*MoO(OH)F₂ + *H → *MoOF₂ + *H₂O on Mo(110) was studied in rev-vdW-DF2 (remark: this method missed its lab check; the saddle is only one stage's, and another may be higher; DFT didn't follow the whole path), where its activation energy relative to the separately adsorbed reactants equals 1.74 eV. *Ru(CH₂CHCH₂)₂ + *O → *Ru(CH₂CHCH₂)(CH₂CHCH) + *OH on Ru(0001) was studied in r2SCAN+rVV10//rev-vdW-DF2 (remark: the same calculation in rev-vdW-DF2 missed its lab check; a lower path, on which other bonds change too, may exist; the barrier may be far too high, as the path may not begin at the reactant's lowest pose), where its activation energy relative to the separately adsorbed reactants equals 1.87 eV.